First-principles data

[LDA] Pb2ZrTiO6 [Amm2], +2% uniaxial strain along [100]: volume per atom = 13.2 Å^3/atom
[PBE+U] LiNiZrO4 [Pmc21]: volume per atom = 10.8 Å^3/atom